formula	space group	theory	result
SeCl4	I41/amd	time-dependent LDA	main EELS peak energy (TDDFT) 19.9 eV
rhombohedral Ac3Ir	#166	r²SCAN	net magnetic moment μ 0.07 μ_B/atom
orthorhombic NbPS	#71	GGA-PBEsol	intrinsic resistivity at 300 K 180.6 μΩ-cm
trigonal AgTeSe	#164	GGA-PBEsol	mean atomic volume 22.9 Å³ per atom
monoclinic CsSbCl6	#15	r²SCAN+rVV10	formation enthalpy -1.40 eV atom⁻¹
orthorhombic BaSi6	#63	r²SCAN	net magnetic moment μ 0.00 μ_B/atom
tetragonal BeGeP2	#115	r²SCAN	density 3.41 g/cc; energy relative to the most stable decomposition products -38 meV per atom; crystal binding energy relative to isolated atoms 3.95 eV atom⁻¹
tetragonal ThSbN	#139	r²SCAN+rVV10	net magnetic moment μ 0.00 μ_B/atom